Simulation summary

## LiAgCl₂ (space group Pmn2₁), neutral hydrogen interstitial defect, +0.5% biaxial strain in the (001) plane, 32-atom supercell
GGA-PBE results
net spin magnetic moment per cell: 1 μ_B
highest spin moment of any atom: 0.151 μ_B

## KMgAs (space group Pmmn), Ag substituting for Mg, under -3% of biaxial strain in the (100) plane (on the ordered crystal's own axes), 1 in 8
GGA-PBE results
remark: doubtful
net spin magnetic moment per cell: 0.254 μ_B
highest spin moment of any atom: 0.017 μ_B

## MgZnO₂ (space group R3̄m), neutral vacant zinc site, biaxial ε∥ = -1.5% in (0001) ({111} in cubic indices), 28 atoms/cell
LDA results
net spin magnetic moment per cell: 1.907 μ_B
highest spin moment of any atom: 0.156 μ_B

## Ga₆P₃As₂Sb (space group P3m1), substitutional carbon on the arsenic site (site 1 of 2), 1 out of 6
PBE+D3 results
remark: doubtful
net spin magnetic moment per cell: 0.242 μ_B
highest spin moment of any atom: 0.036 μ_B

## Sc4HfZrO10 (space group Pm), neutral Hf interstitial, 32-atom cell
GGA-PBEsol results
net spin magnetic moment per cell: 1.915 μ_B
highest spin moment of any atom: 0.265 μ_B

## TiO₂ (space group Imma), neutral vacant titanium site, +3% biaxial strain in the (100) plane, 30-atom supercell
LDA results
net spin magnetic moment per cell: 0.003 μ_B
highest spin moment of any atom: 0.001 μ_B

## BiSb3O4Br4, Si substituting for Sb (site 2 of 2) in a sheet, 1 in 6
LDA results
remark: doubtful
net spin magnetic moment per cell: 0.115 μ_B
highest spin moment of any atom: 0.018 μ_B

## TiNbCo₄ (space group F4̄3m), substitutional tin on the niobium site, 1 out of 4
GGA-PBEsol results
remark: doubtful
net spin magnetic moment per cell: 4.776 μ_B
highest spin moment of any atom: 0.357 μ_B

## BP (space group P6₃/mmc), neutral vacant boron site, calculated in a cell of 48 atoms
LDA results
remark: doubtful: the moment doesn't fit the electron count, so bands are partly filled on this k-mesh
net spin magnetic moment per cell: 2.243 μ_B
highest spin moment of any atom: 0.233 μ_B

## K3NbO8 (space group I-42m), Ca substituting for K (12-fold site), 16.7% Ca
GGA-PBEsol results
net spin magnetic moment per cell: 1 μ_B
highest spin moment of any atom: 0.235 μ_B

## Cs₂PtC₂ (space group P3̄m1), neutral vacant cesium site, calculated in a cell of 30 atoms
GGA-PBEsol results
net spin magnetic moment per cell: 0.996 μ_B
highest spin moment of any atom: 0.101 μ_B

## In₄GaP₅ (space group Cm), neutral vacant indium site (site 4 of 4), calculated in a cell of 30 atoms
LDA results
remark: doubtful
net spin magnetic moment per cell: 0.975 μ_B

## Al₂SbAs (space group P4̄m2), neutral vacant arsenic site, calculated in a cell of 32 atoms
GGA-PBEsol results
remark: doubtful
net spin magnetic moment per cell: 0.223 μ_B
highest spin moment of any atom: 0.007 μ_B

## Cu₂InGaO₄ (space group Pmma), neutral vacant gallium site, calculated in a cell of 32 atoms
GGA-PBE results
net spin magnetic moment per cell: 3 μ_B
highest spin moment of any atom: 0.240 μ_B

## Li2ZrWO6 (space group R3), neutral Li vacancy (6-fold site), 40-atom cell
GGA-PBEsol results
net spin magnetic moment per cell: 0.999 μ_B
highest spin moment of any atom: 0.089 μ_B

## In₄Al₃GaSe₁₂ (space group R3), neutral vacant indium site (site 1 of 4), calculated in a cell of 40 atoms
LDA results
remark: doubtful: the moment doesn't fit the electron count, so bands are partly filled on this k-mesh
net spin magnetic moment per cell: 1.283 μ_B
highest spin moment of any atom: 0.200 μ_B

## V₂O₅ (space group Pnma), neutral vacant vanadium site (5-fold site), calculated in a cell of 28 atoms
r²SCAN results
net spin magnetic moment per cell: 1 μ_B
highest spin moment of any atom: 0.780 μ_B

## HfTiS₄, neutral vacant titanium site in a sheet, calculated in a cell of 36 atoms
GGA-PBE results
net spin magnetic moment per cell: 2 μ_B
highest spin moment of any atom: 0.274 μ_B

## SiO₂ (space group P1), substitutional arsenic on the oxygen site (site 3 of 8), 1 out of 16
GGA-PBE results
net spin magnetic moment per cell: 1 μ_B
highest spin moment of any atom: 0.316 μ_B

## In₅P₄As (space group Cm), neutral vacant phosphorus site (site 2 of 4), calculated in a cell of 30 atoms
SCAN results
remark: doubtful
net spin magnetic moment per cell: 0.333 μ_B
highest spin moment of any atom: 0.034 μ_B

## Mg₄CdS₅ (space group R3m), substitutional iodine on the sulfur site (site 1 of 5), dopant: I, 6.67%
LDA results
remark: doubtful
net spin magnetic moment per cell: 0.001 μ_B
highest spin moment of any atom: 0.000 μ_B

## Bi₂Se₃, substitutional chlorine on the selenium site (6-fold site) in a sheet, in-plane strain εxx = εyy = +1%, 8.33% Cl
HSE06 results
remark: doubtful
net spin magnetic moment per cell: 0.500 μ_B
highest spin moment of any atom: 0.044 μ_B

## willemite-II Si₃N₄ (space group I4̄3d), substitutional aluminum on the silicon site, 1 out of 12
WC results
net spin magnetic moment per cell: 1 μ_B
highest spin moment of any atom: 0.034 μ_B

## KCrP₂S₇ (space group C2), neutral vacant sulfur site (site 4 of 4), calculated in a cell of 33 atoms
GGA-PBEsol results
net spin magnetic moment per cell: 9 μ_B
highest spin moment of any atom: 2.852 μ_B